Simulation summary

amorphous InGaZnO4 (cooled at 3 K/ps), O atom (neighbours Ga at 1.81 Å (which has 3 O), In at 2.15 Å (6 O), In at 2.23 Å (5 O); 2.15 Å from the defect) at an O vacancy (charge +1; the missing O was bonded to 2 In, 1 Ga and 1 Zn; nearest metals Ga at 1.5 Å, Zn at 2.0 Å, In at 2.1 Å, In at 2.6 Å and Zn at 3.3 Å) / r2SCAN (remark: a learned potential made the glass; this form is never the stable one in HSE06) / s-orbital spin population in the atom's PAW sphere: 0.007 electrons / p contribution to the atom's net spin in its projector augmented-wave (PAW) sphere: 0.110 electrons